Q: What does DFT-r2SCAN give for Cs1 P1 Pd4 Te2 in P4/mmm?
A: The density is 7.37 g/cm³, the energy above competing phases is 118 meV/atom, the cohesive energy is 3.67 eV/atom and the states at Fermi level is 0.70 per eV per atom.

Task: estimate the PBEsol against the same mixture result for Br3 Cl3 Mg2 Na2 in R3 (compare: mixture).
Answer: energy in PBEsol above the mixture of its competing phases 53 meV per atom

Task: estimate the DFT-r2SCAN result for dolomite-type MgCd(CO3)2 in R-3 (remark: or more).
Answer: hole mass in the heaviest direction 50 mₑ

Q: What does DFT-HSE06 give for Ge1 Li2 Te3 in Cmc21?
A: The calculated band gap is 1.5 eV.